## LiBiPb₂O₆ (R3)
DFT (PBEsol) results
mean electron mass: 2.28 electron masses

## InGa₃Al₂N₆ (Cm), -1% uniaxial deformation along [010]
RPBE results
mean electron mass: 0.20 electron masses

## LuAl₂GaO₆ (R3)
PBE+D3(BJ) results
mean electron mass: 0.36 electron masses

## hawleyite (CdS)
DFT (PBEsol) results
mean electron mass: 0.11 electron masses
experiment: CdS (P63mc): electron mass 0.21 m_e (average weighted mass)

## zabuyelite (Li2CO3) (C2/c), -2.25% biaxial strain in the (100) plane
PBE+D4 results
mean electron mass: 2.00 electron masses

## NaMgAlSe₃ (C2/c)
r2SCAN meta-GGA results
mean electron mass: 0.21 electron masses

## GeSc2Se2Te2 (I-4m2), +1.5% uniaxial strain along [100]
r2SCAN meta-GGA results
mean electron mass: 0.40 electron masses

## CaBaSn2O6 (P4/mmm)
vdW-DF-C09 results
mean electron mass: 0.17 electron masses

## ScAlO3 (Imma)
mBJ results
mean electron mass: 2.09 electron masses

## CaMgOS (Cm)
DFT (PBEsol) results
mean electron mass: 0.36 electron masses

## ScPb₂TaO₆ (Pmm2), under biaxial strain of -2% in the (001) plane
DFT (PBEsol) results
mean electron mass: 0.32 electron masses

## Ga₂AlPAs₂ (Imm2), under biaxial strain of -0.5% in the (001) plane
DFT (PBE) results
mean electron mass: 0.07 electron masses